First-principles data

[DFT-PBEsol] germanium diffusion in bulk body-centered cubic molybdenum (remark: the same calculation in r2SCAN missed its lab check): substitutional Ge energy relative to the most stable Ge site there = 0.00 eV, ΔE(Ge_Mo–V_Mo) vs. the lowest-energy Ge configuration there = 2.64 eV